Computed values

crystal & space group & system & method & remark & result \\
\hline
cubic boron monoarsenide & - & antisite As on the B sublattice neighboring a C substitutional on As, charge -1, atom: B with 1 C at 1.63 Å and 3 As at 2.07 to 2.19 Å, 1.6 Å from the defect & r2SCAN ΔSCF & such values missed their lab check, which had only other elements; one k-point can split like atoms by about 0.3 eV & B 1s XPS chemical shift relative to the defect-free host -0.27 eV; B 1s BE shift due to initial-state effects, relative to the perfect lattice -0.34 eV; screening contribution to the B 1s binding-energy shift with respect to the pristine crystal 0.07 eV \\
monoclinic gallia & - & Ga vacancy neighboring a H interstitial defect, at the Ga site with 4 O neighbors (average distance 1.84 Å), spin moment 1 μB in the -1 charge state and 0 μB in the -2 charge state, with the -1 charge state in a metastable structure & HSE06 & the carrier changes its orbital on the way; the host also self-traps holes; such barriers missed their lab check, and real ones can be far lower & Marcus-theory energy barrier to hole capture, initial charge -2 0.02 eV \\
ZrSiO4 & I41/amd & vacancy of O next to interstitial H, charge -3, atom: O with 1 Si at 1.58 Å and 1 Zr at 2.00 Å, 4.3 Å from the defect & PBEsol ΔSCF on r2SCAN geometries & such values missed their lab check; less sure, as charge may have moved towards the hole & O 1s XPS chemical shift relative to the defect-free host -1.41 eV \\
wurtzite ZnO(0001) with a bridging hydroxyl coverage of 5.6 OH/nm² & - & reaction O-H* + Ti(OiPr)4 → O-Ti(OiPr)3* + iPrOH (first ligand exchange), surface cell area 1.08 nm² & r2SCAN+rVV10 & crowded by its periodic images; the polar slab has an unscreened field & zero-point energy correction to the activation energy from the adsorbed state -0.08 eV; ZPE correction to the transition state energy, referenced to the separated reactants -0.07 eV \\
clean monoclinic ZrO2(-111) & - & ordered monolayer of the carboxylic acid C13H10O2 (R-COOH → RCOO* + H*, R = biphenyl-4-yl, H* on a surface anion) & optB88-vdW on rev-vdW-DF2 geometries & not checked against measurements; a small difference, which magnifies errors & reaction energy ΔEr per molecule inserted into the monolayer (from 2.25 to 4.51 molecules/nm², negative if downhill) -2.7 eV \\
m-hafnium dioxide & - & C substitutional on O neighboring a S substitutional on O, charge -1, spin 1/2, on the O site with 4 Hf at a mean 2.20 Å and the O site with 3 Hf at a mean 2.08 Å, about C1 symmetry, nucleus: Hf with 6 O at 2.08 to 2.31 Å and 1 C at 2.17 Å, 2.17 Å from the atom with the most spin & PBEsol on HSE06 geometries & this charge is never the stable one; the isotropic part lacks core polarization & ¹⁷⁷Hf isotropic hyperfine parameter a_iso 165 MHz; dipolar ¹⁷⁷Hf hyperfine coupling constant T (A∥ = a_iso + 2T) 13.8 MHz \\
aqueous [Co(H2PO4)3(H2O)3]⁻ & - & octahedral, quartet, ligand bound by 3 phosphoryl O, protonated at phosphoryl O ×6; ligand, in any protonation state: phosphate & B3LYP-D4/C-PCM with 12 explicit outer waters & - & mean Co–O_phosphoryl distance 2.126 Å; average Co–Ow bond distance 2.141 Å; nHB donated to outer-shell waters 6; nHB accepted from outer-shell waters 9 \\
ordered Hf0.5Zr0.5O2 & Pc & Al substitutional on Zr neighboring a H interstitial defect, polar orthorhombic phase, Hf and Zr in alternate (001) planes, charge -1, spin 1/2, about C1 symmetry, nucleus: Zr with 7 O at 2.09 to 2.48 Å, with the most spin & r2SCAN on HSE06 geometries & hardly checked against measurements for such a metal; this charge is never the stable one; much of the isotropic part may be the PAW potential's error; the isotropic part is numerically unsure by about 3 MHz; the orbital term is left out, and may be large; the isotropic part lacks core polarization; in a test radical the isotropic part was over 25% off the all-electron value & isotropic ⁹¹Zr HFCC 61.2 MHz \\
tetragonal (P42/nmc) Hf0.5Zr0.5O2 co-doped with 9.38 at.% Ga and 9.38 at.% P (cation basis) & - & zero external stress, random alloy modelled by one Hf13Zr13Ga3P3O64 SQS & HSE06 on r2SCAN+rVV10 geometries & the same calculation in r2SCAN+rVV10 missed its lab check; the tetragonal cell is distorted, and is tetragonal only on average & energy difference from the monoclinic phase, E − E_monoclinic 3.2 meV per formula unit \\
α-quartz SiO2(10-10) with 7.6 vicinal silanols per nm² & - & etch step (*O)2SiF2 + HF(g) + NH3(g) → (*O)SiF3 + *OH + NH3(g) (HF breaking the Si-O back bond, with NH3 as the proton's relay; once the site has reacted with 1 HF), 1.31 nm² cell & HSE06-D3(BJ)//r2SCAN+rVV10 with a CCSD(T) cluster correction & not checked against measurements; a better way to the gas may need less & desorption energy of the gas-phase product 0.49 eV \\
amorphous oxide with a metal composition of In:Ga:Zn = 1:1:2 & - & Ga atom (bonded to 4 O; 3.43 Å from the defect) at an O vacancy with one H 4.8 Å away (charge -1; as H on metal; the missing O was bonded to 1 In and 2 Zn; the metals nearest to the vacant site are In at 1.4 Å, Zn at 2.0 Å, Zn at 2.5 Å, Zn at 3.1 Å and Zn at 3.3 Å) & r2SCAN & not checked against measurements; a learned potential made the glass; metals trap two of the electrons, and in HSE06 such forms are almost never as stable as charge +1; without the cell's charged background, about 0.2 eV higher per unit of positive charge; with the core hole its sign may differ & Ga 1s binding energy shift in the initial-state approximation, relative to the Ga mean in the pristine film 0.35 eV; initial-state Ga 1s core-level binding energy shift relative to the same atom in the defect-free structure 0.02 eV \\
wurtzite GaN & P63mc & Sc on Ga's site next to a vacancy of Ga, charge -1, spin 1, about Cs symmetry, nucleus: Ga with 4 N at 1.92 to 1.94 Å, 1.93 Å from the atom with the most spin, mean of 2 alike & PBEsol on HSE06 geometries & the isotropic part lacks core polarization & ⁶⁹Ga isotropic hyperfine coupling -39.7 MHz; ⁶⁹Ga anisotropic hyperfine parameter b (A∥ = a + 2b) 1.61 MHz \\
diamond (carbon) & - & substitutional Al dopant neighboring a substitutional Mg dopant, charge-state-specific ground-state geometry & HSE06 & - & acceptor level (0/1−) above Ev 1.50 eV; pressure coefficient of the (0/-1) charge transition level with respect to the valence band edge 2 meV/GPa; pressure derivative of the (0/-1) level depth below the conduction-band minimum 4 meV/GPa \\
the reaction Rh(cod)(Cp)* → Rh(Cp)* + cod* on Rh(111) precovered with 1.3 (Cp) per nm² & - & 1.57 nm² cell, cod: 1,5-cyclooctadiene & r2SCAN+rVV10//rev-vdW-DF2 & the same calculation in rev-vdW-DF2 missed its lab check on clean surfaces' barriers; the energy of spin polarization is rev-vdW-DF2's; DFT didn't follow the whole path; the slab's lower magnetic state isn't used; the clean surface's value is doubtful & ΔEa,app (covered − clean), with gas-phase reference states 0.32 eV \\
indium gallium oxide (amorphous, 2 In per 1 Ga) & - & In atom (neighbours O at 2.24, 2.24, 2.26, 2.28, 2.31 and 2.36 Å; H at 1.91 Å; nearest metal Ga at 3.33 Å; 1.91 Å from the defect) at an O vacancy holding one H (charge +1; as H on metal; the missing O was bonded to 4 In; nearest metals In at 2.0 Å, In at 2.3 Å, In at 2.4 Å, In at 2.5 Å and In at 3.3 Å) & HSE06 ΔSCF on r2SCAN geometries & not checked against measurements; a learned potential made the glass; includes a lasting rearrangement of the glass; without the cell's charged background, about 0.2 eV higher per unit of positive charge & In 3d core-level shift (CLS) from the mean In binding energy in the pristine film 0.27 eV \\
indium zinc oxide (amorphous, 1 In per 5 Zn) & - & O atom (bonded to 4 Zn; 3.09 Å from the defect) at an O vacancy holding one H (charge -1; as H on metal; the missing O was bonded to 2 In and 2 Zn; nearest metals Zn at 1.8 Å, Zn at 2.0 Å, In at 2.3 Å, In at 2.7 Å and Zn at 3.4 Å) & r2SCAN & such values missed their lab check; a learned potential made the glass; it may ionize in a larger cell; metals trap two of the electrons, and in HSE06 such forms are almost never as stable as charge +1 & ¹⁷O quadrupolar coupling constant C_Q -1.52 MHz; quadrupolar asymmetry 0.88 \\
titanium (Ti) & P63/mmc & freestanding 5.1 nm (0001) film, 22 atomic layers thick, [11-20] transport direction, T = 300 K & RPBE on rescaled r2SCAN geometries & not checked against measurements; functionals differ widely on its moments & width-normalized ballistic conductance 40.1 G₀/nm; area-specific ballistic conductance G_bal/A 0.603 ×10¹⁵ S/m²; conductance per unit cross section relative to bulk in the ballistic limit 0.972; (σ/τ)/(σ/τ)_bulk at equal constant τ 0.887; percentage of ballistic conductance from the spin channel that dominates transport 50 % \\
copper grain boundary diffusion in fcc iridium at the Σ9 (221)[1-10] symmetric tilt GB & - & - & PBEsol & the same calculation in r2SCAN missed its lab check & relative stability of substitutional Cu (energy above the lowest-energy Cu state there) 0.00 eV; energy of the Cu–vacancy complex on Ir sites above the most stable Cu configuration there 1.54 eV; relative energy of the Cu interstitial or interstitialcy, referenced to the most stable Cu state there 1.20 eV \\
polar orthorhombic (Pca21) Hf0.5Zr0.5O2 with Pr on 6.25% of the cation sites and compensating vacancies on 1.56% of the O sites & - & stress-free, one quasi-random Hf15Zr15Pr2O63 cell & r2SCAN+rVV10 & - & cell volume normalized per cation site 34.09 Å³; d_polar, anion average, referenced to fluorite sites 0.278 Å \\
otherwise H-covered Si(001)-2×1 & - & band of the rock of SiH3 bonded to Si (2 modes per cell) at the reacting site after the step Si2H6(g) → SiH3* + SiH3* (at the two atoms of one dimer (bare Si and bare C)), 2.4 nm² cell & r2SCAN+rVV10 & the product may have lower forms & intensity-weighted band center in the harmonic approximation 510 cm⁻¹; harmonic vibrational frequency upon H-to-D isotopic substitution 399 cm⁻¹ \\
alpha-aluminum trifluoride & - & Er substitutional on Al & DD-RSH-CAM & - & q_max (stable charge states) 1 e; lowest stable charge state 0.00 e \\
amorphous oxide with a metal composition of In:Ga:Zn = 5:1:6 & - & O atom (bonded to 1 In and 3 Zn; 3.56 Å from the defect) (the lower in coupling of 2 such) at interstitial H (charge -1; as a hydroxyl; nearest metals Zn at 2.3 Å, Zn at 2.6 Å, In at 2.7 Å, In at 2.9 Å and In at 2.9 Å) & r2SCAN & such values missed their lab check; a learned potential made the glass; it may ionize in a larger cell; metals trap two of the electrons, and in HSE06 such forms are almost never as stable as charge +1; includes a lasting rearrangement of the glass & ¹⁷O quadrupolar coupling constant C_Q -1.90 MHz; quadrupolar asymmetry 0.57 \\
non-crystalline LaAlO3 & - & one H2 molecule, at one cell's bottleneck, in a ring of 2 Al, 2 La and 4 O atoms, centred 1.13 Å from the nearest atom of the undisturbed glass, closest contact H to O 1.87 Å & r2SCAN+rVV10 & not checked against measurements; a learned potential made the glass; bonds of the glass change; for the intact gas, which may also react with the glass & activation energy for permeation, from the gas phase to the top of the easiest path through the glass 1.28 eV; zero-point energy (ZPE) correction to the energy barrier for permeation 0.17 eV \\
TaN & P-62m & Na migration by the interstitial mechanism & optB86b-vdW on r2SCAN geometries & not checked against measurements & activation energy for migration within the (001) plane 1.54 eV; migration barrier in all three dimensions 1.68 eV \\